With ωB97M-V/SMD//B3LYP-D4, we obtain for Ge-O bond breaking by HF₂⁻(aq) in GeO₂ modeled as a Ge(OH)₃-OGe(OH)₃ cluster (4 added explicit waters, c(etchant) = 1 mol/L, along the associative path) (remark: this method missed its lab check) a Gibbs energy barrier at 25 °C (largest rise from the reactants or any minimum reached first) of 23.1 kJ/mol, a log10 of the Eyring rate per bond in s⁻¹ (25 °C, 1 mol/L of etchant) of 8.7 and a log10 of the second-order Eyring rate constant per bond in L mol⁻¹ s⁻¹ (25 °C, dilute limit) of 8.7. Calculations on Ru(acac) adsorbed on Al-terminated RuAl(100) precovered with 7.4 Al per nm² (1.61 nm² cell, acac: acetylacetonate) with RPBE//rev-vdW-DF2 (remark: the same calculation in rev-vdW-DF2 missed its lab check on clean surfaces; the surface itself rearranges; the clean surface's cell may differ in width) yield a change in adsorption energy from the clean surface (positive if weaker) of -0.51 eV. Calculations on a 4-atom Mg nanocluster on β-Si₃N₄(10-10) whose surface holds 4.5 NH₂ and 4.5 NH per nm² (best structure from the search, no reaction with the substrate) with r2SCAN+rVV10 (remark: this method missed its lab check) yield a binding energy per atom against isolated adatoms (positive if bound) of 0.53 eV, an energy to detach one atom as an isolated adatom of 0.97 eV, an energy per atom relative to the bulk metal of 0.93 eV, a binding energy per atom against free atoms (positive if bound) of 0.89 eV and an energy to split into adsorbed clusters of 2 and 2 atoms of 1.56 eV. Calculations on a Ga atom (bonded to 4 O; 3.73 Å from the defect) at an O vacancy (charge +2; the missing O was bonded to 2 In and 1 Ga; nearest metals In at 2.0 Å, Ga at 2.1 Å, In at 2.7 Å, Zn at 3.1 Å and Ga at 3.1 Å) in amorphous 4:1:1 indium-gallium-zinc oxide with r2SCAN meta-GGA (remark: such values missed their lab check; a learned potential made the glass) yield a quadrupole coupling C_Q of ⁷¹Ga of -16.6 MHz and a field-gradient asymmetry η of 0.34. Calculations on an antipolar Pbca ZrO₂ (100) slab in vacuum (6 cation layers) (HCl adsorbed on both surfaces at 2 per 27 Å² each, indexed to lattice parameters 10.1, 5.3 and 5.1 Å) with r2SCAN+rVV10 (remark: not checked against measurements; the bare film is only metastable) yield an energy change from the bare film (per HCl taken up, negative if favorable) of -2.007 eV. Calculations on Heᵢ diffusion in anatase TiO₂ (space group I4₁/amd, No. 141) (path: the lowest for long-range travel, charge 0) with HSE06 hybrid DFT (remark: not checked against measurements) yield a lowest principal value of the saddle's elastic dipole less the ground state's orientation average (positive if it expands the crystal) of -1.5 eV, a middle principal value of the saddle's elastic dipole less the ground state's orientation average (positive if it expands the crystal) of 2.3 eV and a highest principal value of the saddle's elastic dipole less the ground state's orientation average (positive if it expands the crystal) of 2.6 eV. Calculations on an additional C atom in a-Ru₇₂B₂₈ (no ZPVE, mean of per-cell values) with r2SCAN meta-GGA (remark: not checked against measurements; for H in metallic glasses such barriers are mostly above the measured ones; a learned potential made the glass) yield an activation energy of permeation (per atom, from diamond) of 2.01 eV. With r2SCAN+rVV10, we obtain for ZrO₂ (monoclinic, P21/c) with anion-site fractions of 3.12% N and 3.12% Cl (supercell of Zr₃₂O₆₀N₂Cl₂, σij = 0 for all components) a mean Bader charge of Zr of 2.66 e, a mean Bader charge of O of -1.34 e, a mean Bader charge of N of -1.67 e and a mean Bader charge of Cl of -0.70 e. With DFT (PBEsol), we obtain for wurtzite AlN alloyed with Y at 8.33% of the cation sites ((0001) thin film, in-plane biaxial strain -2%, one Al₄₄Y₄N₄₈ quasirandom supercell, homogeneous ferroelectric switching along the path through the planar h-BN-like configuration) (remark: not checked against measurements) a switching barrier of 524.8 meV per formula unit and an energy of the reversed state relative to the start, with the dopants left in place of 0.6 meV per formula unit. With rev-vdW-DF2, we obtain for Ni4 adsorbed on single-layer 1T-PtSe₂ (not reacted with the substrate) (remark: the same calculation in r2SCAN+rVV10 missed its lab check; rests on an intact structure that is metastable against reacting with the surface) an energy of the heaped or upright form less the flat-lying form of -0.03 eV. Calculations on an interface-adjacent O vacancy for o-HfO₂(100) on a-SiO₂ (0.3 Å into the orthorhombic HfO2 from interface 1, total charge +2, reaction: H in the O vacancy + H on a nearby anion → the vacancy + H2) with HISS (remark: one path at one site in one model; an end point may not be fully relaxed; the path dips below its end; not checked against measurements) yield a reaction energy (final less initial state) of -0.27 eV. With HSE06 hybrid DFT, we obtain for an O vacancy with 2 H atoms added near the interface between Al₂SiO₅ and GaN(0001) (0.8 Å from the Ga-face GaN (0001) interface (interface 1) into the amorphous Al₂SiO₅) (remark: one site in one model; not checked against measurements) a binding energy (positive if bound) relative to 2 free H atoms (Fermi level at the CBM of GaN) of 4.71 eV. With r2SCAN+rVV10//rev-vdW-DF2, we obtain for solid Lu(C10H10F7O2)3(bipy) (C10H10F7O2 has SMILES CC(C)(C)C(=O)C=C([O-])C(F)(F)C(F)(F)C(F)(F)F) (molecular crystal, SG P21/c, 4 f.u./primitive cell, hypothetical packing modeled on the Dy analog) (remark: the same calculation in rev-vdW-DF2 missed its lab check on differences between like compounds) a static sublimation energy (no vibrations) of 222.3 kJ/mol and a sublimation enthalpy at 298 K (estimated as the static energy minus 2RT) of 217.4 kJ/mol. Calculations on H interstitial near the interface of SiO₂ and Si₀.₅Ge₀.₅(001) strained to Si (on the a-SiO₂ side, 0.6 Å from interface 1, bonds to Si: 1 at charge +1, 1 at charge -1) with TASK (remark: one site in one model; shallow levels aren't counted; includes a wider rearrangement of the stack; its rebonding leaves an atom further out short of a bond) yield a stable charge with the Fermi level at the VBM of Si0.5Ge0.5 of 1 e and a stable charge with the Fermi level at the CBM of Si0.5Ge0.5 of -1 e. With HSE06 (relaxed in HSE06), we obtain for oxygen vacancy in amorphous In–Mg–Zn–O (In:Mg:Zn = 3:1:2) (averaged over sites, Fermi level at EC, chemical potential from ½O₂) (remark: a learned potential made the glass; not checked against measurements) a formation energy (charge +2) of 2.50 eV. With r2SCAN on HSE06 geometries, we obtain for the Sr_Hf-Sr_Hf complex in ferroelectric orthorhombic HfO₂ (charge -1, spin 1/2, about C1 symmetry, nucleus: Hf with 7 O at 2.04 to 2.22 Å, 2.1 Å from the atom with the most spin) (remark: the electron may be partly the host's own; the isotropic part lacks core polarization) an isotropic ¹⁷⁷Hf hyperfine coupling a of -21.7 MHz and an axial ¹⁷⁷Hf hyperfine coupling b (A∥ = a + 2b) of 1.05 MHz. Calculations on the reaction Mo(PF₃)₂* → Mo(PF₃)* + PF₃* on Mo/Si-terminated tetragonal MoSi₂(110) with optB88-vdW//rev-vdW-DF2 (remark: this method puts whole depositions too far uphill; a ligand is bound by another atom than usual) yield a reaction energy (each species adsorbed separately) of -0.21 eV. With RPBE//rev-vdW-DF2, we obtain for CH₃OH_ad → CH₂OH_ad + H_ad on the (010) facet of ScSi terminated by both Sc and Si (axis lengths c < a < b) an activation barrier from the adsorbed reactant of 1.38 eV and an energy of the transition state relative to the gas-phase reactant of 0.90 eV. With r2SCAN+rVV10, we obtain for Si₀.₅Ge₀.₅(100)-(2×1) bearing one H on each dimer atom, following adsorption of 3.3 HF per square nanometre (surface unit cell of 1.23 nm²) (remark: a rebuilt layer, which a real surface needn't reach; from a provisional projection; one random arrangement of the alloy) a mean H-Si ICOHP (added H bonded to 1 Si) of -6.09 eV and a mean H-Si bond order ICOBI (added H bonded to 1 Si) of 0.91. With HSE06 on r2SCAN geometries, we obtain for a metal with a share of the trapped electrons at an O vacancy (charge 0) in amorphous 5:1:6 indium-gallium-zinc oxide (remark: such values missed their lab check; a learned potential made the glass; some sites may ionize in a larger cell; some sites include a lasting rearrangement of the glass) a size of the quadrupole coupling C_Q of ⁶⁷Zn (mean over 9 sites where that is Zn) of 15.8 MHz, a size of the quadrupole coupling C_Q of ⁶⁷Zn (lowest of 9 sites where that is Zn) of 6.5 MHz, a size of the quadrupole coupling C_Q of ⁶⁷Zn (highest of 9 sites where that is Zn) of 20.6 MHz, a scatter (1σ) of the size of the quadrupole coupling C_Q of ⁶⁷Zn (over 9 sites where that is Zn) of 5.3 MHz, a size of the quadrupole coupling C_Q of ⁷¹Ga (mean over 7 sites where that is Ga) of 14.8 MHz and a size of the quadrupole coupling C_Q of ⁷¹Ga (lowest of 7 sites where that is Ga) of 10.4 MHz. Calculations on H_i defect in amorphous In-Ga oxide, cation ratio In:Ga = 2:1 (Δμ = 0 relative to ½H₂, EF = CBM, sample 4 with 180 atoms) with r2SCAN meta-GGA (remark: a learned potential made the glass; the activation energy is too high, to judge by measurements) yield a lowest formation energy plus long-range migration barrier (charge +1) of -0.11 eV. Calculations on an O atom (bonded to 2 Ga and 1 Zn; 2.87 Å from the defect) at an O vacancy (charge 0; the missing O was bonded to 2 Ga and 1 Zn; nearest metals Ga at 1.5 Å, Ga at 1.5 Å, Zn at 2.3 Å, Ga at 2.9 Å and Ga at 3.3 Å) in amorphous gallium-zinc oxide (2:1 Ga:Zn) with LAK on r2SCAN geometries (remark: such values missed their lab check; a learned potential made the glass) yield a quadrupole coupling C_Q of ¹⁷O of 4.92 MHz. With G0W0@ωB97X-D3(BJ)//ωB97X-D3(BJ), we obtain for gaseous CHFBr (name: bromofluoromethyl radical) (remark: not checked against measurements) a binding energy of occupied level 7 (counted from the highest, with levels of like energy grouped) of 17.3 eV, a binding energy of occupied level 8 (counted from the highest, with levels of like energy grouped) of 17.6 eV, a binding energy of occupied level 9 (counted from the highest, with levels of like energy grouped) of 18.6 eV, a binding energy of occupied level 10 (counted from the highest, with levels of like energy grouped) of 21.8 eV, a binding energy of occupied level 11 (counted from the highest, with levels of like energy grouped) of 22.4 eV and a binding energy of occupied level 12 (counted from the highest, with levels of like energy grouped) of 26.1 eV. With DFT (PBEsol), we obtain for the band of the wag of BH2 bonded to Ge and Si (mixed with the bend of SiH bonded to B and two Si; one mode per cell) at the reacting site after the step BH3(g) → BH2* + H* (at the two atoms of one dimer (bare Si and bare Ge)) on Si(001)-(2×1) surface terminated with hydrogen except at the reaction site (2.4 nm² supercell) (remark: other bonds also changed, which the equation doesn't show; the product may have lower forms) a harmonic wavenumber of 727 cm-1.